First-principles data

* Ca₂(AsO₄)Cl (Pbcm, #57): r²SCAN m*_DOS (electrons) 0.51 m_0, effective density of states for electrons at T = 300 K 9.1e+18 cm^-3, energy separation to the next conduction band 0.91 eV, hole effective mass 2.1 m_0, hole density-of-states effective mass 6.3 m_0, effective density of states in the valence band at 300 K 4e+20 cm^-3
* LiTlSnSe2 (C2/m): r²SCAN+rVV10 m*_DOS (electrons) 0.54 m_0, effective density of states for electrons at T = 300 K 9.9e+18 cm^-3, energy separation to the next conduction band 1.23 eV, hole effective mass 0.43 m_0, hole density-of-states effective mass 0.69 m_0, effective density of states in the valence band at 300 K 1.4e+19 cm^-3
* K2ZnH4 (Pnma): r²SCAN m*_DOS (electrons) 1.6 m_0, effective density of states for electrons at T = 300 K 5.3e+19 cm^-3, energy separation to the next conduction band 0.00 eV, hole effective mass 2.2 m_0, hole density-of-states effective mass 3.5 m_0, effective density of states in the valence band at 300 K 1.7e+20 cm^-3
* AgHgNiF₆ (C2/c, #15): r²SCAN+U m*_DOS (electrons) 6.4 m_0, effective density of states for electrons at T = 300 K 4e+20 cm^-3, E(next same-spin CB) − E(lowest CB) 0.13 eV, hole effective mass 6.9 m_0, hole density-of-states effective mass 5.0 m_0, effective density of states in the valence band at 300 K 2.8e+20 cm^-3
* C₁₂H₇Br₂N (P2₁, #4): r²SCAN+rVV10 m*_DOS (electrons) 7.5 m_0, effective density of states for electrons at T = 300 K 5.1e+20 cm^-3, energy separation to the next conduction band 0.00 eV, hole effective mass 9.2 m_0, hole density-of-states effective mass 9.8 m_0, effective density of states in the valence band at 300 K 7.7e+20 cm^-3
* Ni(NO₃)₂ (nickel dinitrate) (Pa-3, #205): r²SCAN+U m*_DOS (electrons) 29 m_0, effective density of states for electrons at T = 300 K 3.9e+21 cm^-3, E(next same-spin CB) − E(lowest CB) 0.00 eV, energy offset to the CBM of the other spin channel 0.01 eV, hole effective mass 4.0 m_0, hole density-of-states effective mass 4.7 m_0
* TlErSe₂ (R-3m, #166): r²SCAN+rVV10 m*_DOS (electrons) 2.5 m_0, effective density of states for electrons at T = 300 K 1e+20 cm^-3, energy separation to the next conduction band 0.06 eV, hole effective mass 0.28 m_0, hole density-of-states effective mass 0.31 m_0, effective density of states in the valence band at 300 K 4.4e+18 cm^-3
* PbAtF (P4/nmm, #129): r²SCAN+rVV10 m*_DOS (electrons) 0.44 m_0, effective density of states for electrons at T = 300 K 7.3e+18 cm^-3, energy separation to the next conduction band 1.26 eV, hole effective mass 0.80 m_0, hole density-of-states effective mass 0.77 m_0, effective density of states in the valence band at 300 K 1.7e+19 cm^-3
* C32H34N4O6 (P-1): r²SCAN+rVV10 m*_DOS (electrons) 4.1 m_0, effective density of states for electrons at T = 300 K 2.1e+20 cm^-3, energy separation to the next conduction band 1.21 eV, hole effective mass 23 m_0, hole density-of-states effective mass 12 m_0, effective density of states in the valence band at 300 K 1e+21 cm^-3
* ZnIn₄P₄S (R3m, #160): r²SCAN+rVV10 m*_DOS (electrons) 0.11 m_0, effective density of states for electrons at T = 300 K 8.6e+17 cm^-3, energy separation to the next conduction band 0.60 eV, hole effective mass 0.70 m_0, hole density-of-states effective mass 1.5 m_0, effective density of states in the valence band at 300 K 4.7e+19 cm^-3
* RbPt₂S₃ (R-3m, #166): r²SCAN m*_DOS (electrons) 1.4 m_0, effective density of states for electrons at T = 300 K 4e+19 cm^-3, energy separation to the next conduction band 0.48 eV, hole effective mass 1.8 m_0, hole density-of-states effective mass 7.3 m_0, effective density of states in the valence band at 300 K 5e+20 cm^-3
* C16H12N6O6 (P21/c): r²SCAN+rVV10 m*_DOS (electrons) 7.0 m_0, effective density of states for electrons at T = 300 K 4.6e+20 cm^-3, energy separation to the next conduction band 0.00 eV, hole effective mass 3.3 m_0, hole density-of-states effective mass 5.6 m_0, effective density of states in the valence band at 300 K 3.3e+20 cm^-3
* (HBr)(Br₂) (P-1, #2): r²SCAN+rVV10 m*_DOS (electrons) 2.5 m_0, effective density of states for electrons at T = 300 K 9.9e+19 cm^-3, energy separation to the next conduction band 0.01 eV, hole effective mass 1.6 m_0, hole density-of-states effective mass 5.1 m_0, effective density of states in the valence band at 300 K 2.9e+20 cm^-3
* C₁₂H₁₂ClNO₃ (P-1, #2): r²SCAN+rVV10 m*_DOS (electrons) 4.7 m_0, effective density of states for electrons at T = 300 K 2.5e+20 cm^-3, energy separation to the next conduction band 0.36 eV, hole effective mass 3.7 m_0, hole density-of-states effective mass 7.5 m_0, effective density of states in the valence band at 300 K 5.2e+20 cm^-3
* Rb₄As₃ (Cmcm, #63): r²SCAN+rVV10 m*_DOS (electrons) 3.1 m_0, effective density of states for electrons at T = 300 K 1.4e+20 cm^-3, E(next same-spin CB) − E(lowest CB) 0.00 eV, hole effective mass 2.8 m_0, hole density-of-states effective mass 3.0 m_0, effective density of states in the valence band at 300 K 1.3e+20 cm^-3
* RuAsSe (P2₁, #4): r²SCAN m*_DOS (electrons) 4.6 m_0, effective density of states for electrons at T = 300 K 2.4e+20 cm^-3, energy separation to the next conduction band 0.00 eV, hole effective mass 1.2 m_0, hole density-of-states effective mass 1.5 m_0, effective density of states in the valence band at 300 K 4.6e+19 cm^-3